1. tetragonal AlNbO4 (I-4m2, tetragonal), initially of Imm2 symmetry: DFT (r2SCAN) energy relative to the I-4m2 phase 0.00 meV/atom
2. monoclinic TiGeO4 (P21/c, monoclinic): DFT-PBEsol energy relative to the I-4m2 phase 1.00 meV/atom